Computed values

compound  space group  theory  remark  enthalpy of mixing ΔH_mix from the Pm-3m end members Ni3Al and Pt3Al [meV per atom]
intermetallic NiPt5Al2  I4/mmm  PET-OMat-S (machine-learned potential)  doubtful: the cell and its end members may not have kept one structure  -15.51